r²SCAN+rVV10 shifted to the HSE06 gap gives C18H16N6 [P2_1/c] a static index of refraction (electronic only) of 1.80, an electronic part of the relative permittivity (εel) of 3.22, a refractive index n (λ = 589 nm) of 1.85, a long-wavelength birefringence of 0.115, an optical birefringence at 589 nm of 0.109 and an Abbe's number of 19.

r²SCAN+U predicts that Br6 Ce2 Na1 [P-31m] has an energy above the hull (EAH) of 45 meV atom⁻¹ and a theoretical density of 3.99 g/cm³.